Computed values

formula  case  functional  ΔE_ZPE for the forward barrier from the adsorbed state [eV]  zero-point energy correction to the transition-state energy relative to the separated reactants [eV]  ZPE correction to the pre-reaction adsorption energy [eV]  zero-point energy correction to the reaction energy (separated reactants to separated products) [eV]
α-cristobalite SiO₂(101) surface with 4.9 single silanol groups/nm²  reaction O-AlH2(NEtMe2)* + H2O → O-AlH(OH)(NEtMe2)* + H2 (co-reactant's ligand exchange; following O-H* + AlH3(NEtMe2) → O-AlH2(NEtMe2)* + H2; the grafted Al is bonded to one O of the surface), 1.63 nm² cell  r2SCAN+rVV10  -0.05  0.05  0.10  -0.11